r2SCAN meta-GGA predicts that the Al22Mn3C14(100) surface (space group P2/c, #13) has a WF of 3.7 eV.
r2SCAN meta-GGA gives HgAs2 (space group P43212, #96) a shear modulus of elasticity of 14 GPa and a modulus of elasticity of 34 GPa.
r2SCAN+DMFT at 600 K with no U on the anions gives Mn2NiO4 (space group P4122, #91) (double counting: following, bands: r2scan, kelvin: 600, wavelength: 633) (remark: with a gap that is probably too wide) a calculated paramagnetic bandgap E_g in the dynamical mean-field theory optics calculation of 2.3 eV, a 633 nm optical reflectivity within DMFT of 15 %, an absorption coefficient at a wavelength of 633 nm from dynamical mean-field theory of 0.0 per μm, a DMFT absorption onset (α = 5 μm⁻¹) in the insulating state of 2.6 eV and an α_sol (200 nm film, DMFT) of 16 %.
Boltzmann equation in r2SCAN, with Ge's mass set to 28.1 predicts that Be2GeSiN4 (space group Pmn21, #31) (temperature: 300, mass of: Ge, mass: 28.1) has a r2SCAN Boltzmann-transport lattice thermal conductivity κ_lat at 300 K, averaged over x, y and z, with the mass of one element artificially changed of 135.57 W/m-K, a maximum directional κ_L at 300 K from the r2SCAN phonon Boltzmann transport equation with one element's mass modified of 158.65 W/m-K, a lowest directional κ_L at 300 K (r2SCAN, phonon BTE, mass of one element altered) of 113.78 W/m-K, a κ_L,max/κ_L,min at 300 K (r²SCAN, BTE, mass of one element modified) of 1.39, an orientationally averaged lattice thermal conductivity κ_l at 300 K with monoisotopic elements and mass substitution on one species (Peierls–Boltzmann equation, r2SCAN) of 146.74 W/m-K and a mean phonon Γ/ω at 300 K (r2SCAN BTE, atomic mass of one species altered) of 0.17 %.